Q: What does r²SCAN+rVV10 give for EtCOOH adsorbed on bare Si(100), with buckled dimers (p(2×2)) (molecular adsorption, coverage 0.85 nm⁻²) (remark: this method missed its lab check)?
A: The adsorption energy (negative if bound) is -1.67 eV.